{"formula": "NiSi (nickel monosilicide)", "sg": "#62", "case": "Cr substituting for Ni", "xc": "optB86b-vdW on r²SCAN geometries", "magnetic moment of Cr [μB]": 0.66}